pristine platinum (111) substrate, Cl atom (in Cl4W; bonded to W, and to Pt of the surface) of the adsorbed product of the step WCl5 → WCl4* + Cl*, θ = 0.94 nm⁻² by r2SCAN+rVV10 (remark: the program warned about the relaxation's electronic state; the product may have lower forms) => bonded Cl–W distance 2.63 Å, Cl–Pt(surf) bond length 2.37 Å, z coordinate relative to the highest non-hydrogen atom of the slab without adsorbate 2.4 Å